DFT results

bare Ge(100) slab with p(2×2) dimer buckling, B atom (bonded to 3 Cl, and to Ge of the surface) of intact adsorbed BCl3, 0.78 nm⁻² coverage / r²SCAN ΔSCF on r²SCAN+rVV10 geometries (remark: not checked against measurements; partly dissociated, with a bond stretched by over 18%; at best metastable, as a reacted form is lower) / initial-state contribution to the B 1s core-level shift relative to B bonded to 3 Cl in gas-phase BCl<sub>3</sub> -1.06 eV